First-principles data

Task: estimate the r2SCAN, from the optical spectrum result for the Ac-Pt compound AcPt₂ (Fd-3m).
Answer: plasma energy of the free electrons 2.85 eV

Task: estimate the HSE06 result for MgTa2O6 (P42/mnm).
Answer: formation energy -2.97 eV/atom